DFT results

r2SCAN on r2SCAN+rVV10 geometries gives one HCl molecule in organosilicate glass (SiCOH) with one methyl group to each Si (modelled as Si22C22O33H66) (at one cell's bottleneck, centred 1.94 Å from the nearest atom of the undisturbed glass, closest contact H to O 1.60 Å) (remark: not checked against measurements; the glass is a bond-switching model; a lower path may be missing) a barrier to permeation (highest point of the easiest path through the glass, relative to the free gas) of 0.57 eV and a barrier to diffusion (highest point of the easiest path through the glass, relative to the lowest site) of 0.69 eV. ωB97M-V//r2SCAN+rVV10 with a CCSD(T) cluster correction gives the etch step (*Si)3SiH + HF(g) + H2O(g) → (*Si)2SiHF + *SiH + H2O(g) (HF breaking the Si-Si back bond, with H2O as the proton's relay) on Si(111) capped by a monolayer of H, one on each topmost Si (1.15 nm² supercell) (remark: not checked against measurements) a co-adsorption energy of both molecules before reaction (negative if bound) of -0.57 eV, a reaction energy (from the separated reactants to the separated products) of -0.20 eV, a reaction energy (from the separated reactants to the adsorbed products, before desorption) of -0.39 eV and a desorption energy of the gaseous product of 0.19 eV. r2SCAN on PBEsol geometries gives vacancies created by randomly removing Al atoms in AlIr (space group Pm3̄m) (11.8 defects per 100 lattice sites, i.e. 24% of the Al sublattice) a density of states at the Fermi level of 0.43 states/(eV atom). HSE06 hybrid DFT gives an adatom of Hf on free-standing monolayer 2H-WSe2 a most stable charge with Fermi level in mid gap of 1 e, a highest stable charge of 1 e and a lowest stable charge of 0.00 e. r2SCAN meta-GGA gives a free-standing wire, 0.55 nm across and running along [001], of TiSi (space group Pnma) (Ti₄Si₄ per period, 8 atoms in total) (remark: this method missed its lab check on elements' work functions; magnetic here, unlike the bulk, perhaps spuriously) a work function of 4.07 eV. scalar-relativistic LDA gives an isolated system of one neutral gallium atom and one neutral platinum atom (head-on impact, CM-frame energies, lowest electronic state obtained) (remark: not checked against measurements) a distance of closest approach (at 300 eV) of 0.895 Å, a distance of closest approach (at 1000 eV) of 0.667 Å and a distance of closest approach (at 3000 eV) of 0.4938 Å. optB88-vdW//rev-vdW-DF2 gives the elementary step SiClF₃* → SiF₃* + Cl* on the Si-terminated (011) surface of PtSi (axes b < a < c) (remark: not checked against measurements) a reaction energy (each species adsorbed separately) of -1.26 eV. DD-PBE0 gives a peroxide center from intrinsic hole trapping (q = +2) in amorphous indium-gallium-zinc oxide with a metal atom ratio of 4:1:1 (within a few Å of a VBM O site, initial bond lengths: O–Zn 1.91 and 1.91 Å, O–In 2.12 Å) (remark: a learned potential made the glass; not checked against measurements, and a related check on crystals missed; one site in one model) a transition level below conduction band (+2/0) of 1.59 eV and a transition level above valence band (+2/0) of 1.31 eV. r2SCAN on r2SCAN+rVV10 geometries gives a free-standing (-111) film of 5 cation layers cut from monoclinic (P21/c) ZrO2 (with 4 HF taken up on each face per 44 Å² cell) (remark: not checked against measurements; sensitive to the arrangement of H) a magnitude of the difference between its faces' vacuum levels of 0.00 eV. rev-vdW-DF2 gives the fragmentation of adsorbed RuCl(CO) into RuCl and CO adspecies on Al-terminated RuAl(100) a Ru-C distance in the transition state (breaking bond) of 2.83 Å, a magnitude of the transition state's imaginary frequency (rigid slab) of 118 cm-1, a net Bader charge on the adsorbate in the transition state of -2.88 e and a zero-point correction to the forward barrier of -0.03 eV. r2SCAN meta-GGA gives B-doped Si (Fd-3m, 3.9×10²⁰ cm⁻³, 0.781 at.% substitutional B) (host at its undoped r2SCAN lattice constants, with an ordered array of neutral impurities) (remark: not checked against measurements) a calculated change in the band gap from the dopants' lattice strain alone of -0.012 eV. r2SCAN meta-GGA gives wurtzite GaN containing 8.33 at.% indium relative to total cations ((0001) thin film under +1% biaxial strain, one quasirandom Ga₄₄In₄N₄₈ supercell) (remark: not checked against measurements) a longitudinal sound speed along c at open circuit of 7.73 km/s. r2SCAN meta-GGA predicts that substitutional Cl at the O site in low-density amorphous InGaZnO₄ (ρ = 5.53 g/cm³) (Fermi level at Ec, reference states 1/2 Cl₂ and 1/2 O₂, first shell of the O site before defect formation: Ga 1.86 Å, Zn 1.94 Å, In 2.32 Å, In 2.40 Å) (remark: a learned potential made the glass; not checked against measurements; one site in one model; in a larger cell the conduction band may take its electrons; the ion has left its site, so it's more like an interstitial near a neutral vacancy; includes a lasting rearrangement of the glass) has a formation energy (charge -1) of 2.52 eV. ωB97M-V without VV10//ωB97X-D3(BJ) predicts that gaseous Te(SH) (name: (sulfanyl)tellurium) (remark: not checked against measurements) has a mean static electronic polarizability of 9.41 Å³. RPBE gives an unsaturated bond on a Ga atom bonded to three N atoms, close to the interface of Al₂O₃ on Al₀.₂₅Ga₀.₇₅N(0001) (0.9 Å into the Al0.25Ga0.75N from interface 1, the Ga face, (0001), of Al0.25Ga0.75N against Al2O3, total charge 0, reaction: Ga-H + HF → Ga-F + H2) (remark: one path at one site in one model; an end point may not be fully relaxed; not checked against measurements) an energy of the initial state relative to the neutral passivated site alone and HF in the gas of 1.17 eV, an energy of the transition state relative to the neutral passivated site alone and HF in the gas of 1.44 eV and a reaction energy from separated reactants to separated products of -0.64 eV. r2SCAN ΔSCF on r2SCAN+rVV10 geometries gives an O atom (in C5H7O2; bonded to C; accepting 2 H bonds from O) of reacted acetylacetone (enol) (split into C5H7O2 (on Hf) and H (on O)) on hydroxylated monoclinic HfO₂ (001) facet with 7.6 μ-OH groups per nm² (surface coverage 0.95 nm⁻²) (remark: its lab check passed, but had no case like this; other products may be lower) a core-level O 1s binding energy (from the vacuum level of the adsorbate-free surface, calibrated to one measured line) of 536.18 eV, a core-level O 1s binding-energy shift (relative to the substrate's own line) of 0.88 eV, an initial-state part of the O 1s shift (relative to the substrate's own line) of 0.07 eV and a final-state (screening) part of the O 1s shift (relative to the substrate's own line) of 0.81 eV. ωB97M-V/SMD//B3LYP-D4 predicts that the first transition state in the aqueous cleavage of the Ge-Ge bond of GeH2F-GeH3 (a cluster model of germanium) by water (3 further explicit waters, in pure water, associative path; at this point: Ge-O forms and 2 H transfers) has a Ge-Ge Wiberg bond order (bond to the leaving group) of 0.96, an intrinsic atomic orbital charge on the central Ge of 0.73 e, an intrinsic atomic orbital charge on the leaving Ge of 0.24 e and a Ge-O Wiberg bond order (forming bond) of 0.40. RPBE on r2SCAN geometries gives the point defect Au_{W} in WN (space group Pm3̄m) (remark: not checked against measurements) a solution energy (against bulk Au and bulk W) of 4.96 eV. r2SCAN with HSE06 band edges gives interstitial Ti in FeSi-type RuSi (space group P213) (remark: a lower state may be missing; a further charge may be stable; this method missed its lab check) a lowest stable charge of 0.00 e. RPBE//rev-vdW-DF2 predicts that the (213) surface of NbAl3 (space group I4/mmm) (outer planes as cut: Nb/Al/Al/Al at depths of 0.0/0.4/0.7/1.1 Å, axes: 3.8 × 3.8 × 8.6 Å) (remark: not checked against measurements) has a work function of 3.69 eV. r2SCAN+rVV10 gives methylsilane adsorbed on Cl/Si₀.₅Ge₀.₅(100)-(2×1) (two Cl per dimer, one on each atom) (surface cell area 1.22 nm²) (remark: one random arrangement of the alloy) a shortest distance from the molecule's Si to the surface's Cl of 3.70 Å. transition-state theory on HSE06-D3(BJ)//r2SCAN+rVV10 gives aniline adsorbed on SiO₂ (amorphous, 4.1 surface F per nm²) (surface cell area 1.45 nm²) (remark: not checked against measurements; one patch of a glass that a learned potential made; the slab has a lower form) a Arrhenius activation energy of molecular desorption (250 °C) of 0.67 eV, a log10 of the rate constant of molecular desorption in s⁻¹ (150 °C) of 9.0, a log10 of the rate constant of molecular desorption in s⁻¹ (250 °C) of 10.5, a log10 of the rate constant of molecular desorption in s⁻¹ (350 °C) of 11.5 and a log10 of the rate constant of molecular desorption in s⁻¹ (450 °C) of 12.3. r2SCAN+rVV10 predicts that AlN in the NaCl (B1) structure containing 12.5% magnesium and 12.5% hafnium on the metal sites (fully relaxed, single Al₃₆Mg₆Hf₆N₄₈ SQS) has a mean Bader charge of Al of 2.53 e, a mean Bader charge of Hf of 2.40 e, a mean Bader charge of Mg of 1.71 e and a mean Bader charge of N of -2.41 e. LC-ωPBE-D3(BJ)/SMD//B3LYP-D4 predicts that the H₂O + Ge(OH)₃(SiH₃) reaction yielding Ge(OH)₄ + SiH₄ in water (in pure water, 1 M undissociated molecules, continuum solvation only) (remark: checked against only a few measurements) has a Gibbs energy of reaction at 25 °C of -26.4 kJ/mol.